First-principles data

At the GGA-PBEsol level, Cd12Se9TeS2 (space group Cm) shows a mixing energy relative to Cd4Se3Te and Cd4Se3S in the Cm structure of -2.975 meV atom⁻¹.